First-principles data

Crystal & Method & Most stable charge with Fermi level in mid gap [e] \\
\hline
Pd adatom on a freestanding 2H-MoSe$_{2}$ monolayer & r2SCAN+rVV10 & 0.00 \\